{"formula": "monoclinic WMo3S5Se3", "sg": "Cm", "xc": "r2SCAN+D3(BJ)-ATM", "remark": "doubtful", "CBM effective mass [m₀]": 0.55}
{"formula": "tetragonal lanthanum cobalt copper antimonide La2CoCuSb4", "sg": "P-4m2", "case": "-1.5% biaxial strain in the (001) plane", "xc": "WC", "remark": "doubtful", "largest on-site spin moment [μ_B]": 0.963}
{"formula": "2H-SiC", "sg": "P63mc", "xc": "HSE06@PBE", "computed lowest direct bandgap [eV]": 5.060, "experimental value": "SiC (cubic, F-43m): smallest direct gap 6.0 eV (300 K)"}
{"formula": "monoclinic GeSiCSn", "sg": "Cm", "xc": "GGA-PBE", "shortest Si–X distance (X in the first shell) [Å]": 1.817, "distance from silicon to the furthest atom in its first coordination sphere [Å]": 1.869}
{"formula": "monoclinic Al2GeSiO7", "sg": "Cm", "xc": "GGA-PBE", "computed lowest direct bandgap [eV]": 3.475}
{"formula": "orthorhombic chromium molybdenum oxide Cr2MoO9", "sg": "Cmmm", "xc": "PET-OMAD-S (machine-learned potential)", "remark": "without LO-TO splitting", "highest-frequency Γ mode without LO–TO splitting [cm⁻¹]": 828}
{"formula": "tetragonal In2PAs", "sg": "P-4m2", "xc": "GFN1-xTB (tight binding)", "lowest zone-center optical phonon frequency (negative if imaginary) [cm⁻¹]": 33.21}
{"formula": "BiSb5Se3Te6", "case": "sheet, -1.5% uniaxial strain along a shortest lattice vector", "xc": "GGA-PBEsol", "in-plane strain perpendicular to the loading direction [%]": 0.354}
{"formula": "rhombohedral indium aluminum antimonide InAl4Sb5", "sg": "R3m", "case": "at 2 GPa", "xc": "r²SCAN", "V/N [Å³/atom]": 30}
{"formula": "VOBr", "case": "2D slab, +4% biaxial strain in its plane", "xc": "GGA-PBEsol", "computed electronic band gap [eV]": 0.0}
{"formula": "rhombohedral calcium zinc oxide Ca3Zn2O5", "sg": "R-3m", "xc": "r²SCAN", "hole conductivity effective mass (directional harmonic mean) [m₀]": 0.935}
{"formula": "CdSnO2", "sg": "P4mm", "xc": "HSE06@PBE", "computed electronic band gap [eV]": 1.0}